Computed values

Task: estimate the r²SCAN result for tetragonal PdSi₉ (space group I4̄m2).
Answer: shear modulus G 66 GPa and Young's modulus (Y) 163 GPa

Q: What does r²SCAN give for orthorhombic CoSnTe (space group Pbca)?
A: The shear modulus G is 68 GPa and the Young's modulus (Y) is 164 GPa.

Task: estimate the r2SCAN+rVV10 result for triclinic zirconium dibromide (space group P1̄).
Answer: shear modulus G 20 GPa and Young's modulus (Y) 48 GPa

Q: What does r2SCAN+rVV10 give for monoclinic ZnBe₄Se₅ (space group C2)?
A: The shear modulus G is 50 GPa and the Young's modulus (Y) is 123 GPa.

Q: What does r²SCAN give for Y7CdGa16 (space group P6/mmm)?
A: The shear modulus G is 47 GPa and the Young's modulus (Y) is 118 GPa.

Task: estimate the r2SCAN+U result for Ni5O8 (space group P3121).
Answer: shear modulus G 73 GPa and Young's modulus (Y) 190 GPa

Q: What does r²SCAN give for trigonal BiHfTaO₆ (space group P312)?
A: The shear modulus G is 68 GPa and the Young's modulus (Y) is 177 GPa.

Q: What does r2SCAN+rVV10 give for monoclinic RbKCuP (space group P2₁/m)?
A: The shear modulus G is 12 GPa and the Young's modulus (Y) is 31 GPa.